[r²SCAN+rVV10] wurtzite Al₀.₆₇Sc₀.₃₃N(0001) film sandwiched between two Mo(110) electrodes under short-circuit boundary conditions, 8 cation planes thick, ordered alloy with zigzag chains of the rarer cation, bcc Mo strained to fit the film, single domain, with 1/3 O added for each outermost cation at its top interface, polarized away from the top interface, at the interface that the polarization points away from (remark: not checked against measurements; an interface reacted): Al(film)–Mo(electrode) contacts per unit interface area = 9.6 per nm², minimum Al(film)–Mo(electrode) interatomic distance d_min = 2.65 angstrom, avg. contact length, film Al to electrode Mo = 3.02 angstrom, Sc(film)–Mo(electrode) contacts per unit interface area = 14.5 per nm², minimum Sc(film)–Mo(electrode) interatomic distance d_min = 2.98 angstrom, avg. contact length, film Sc to electrode Mo = 3.39 angstrom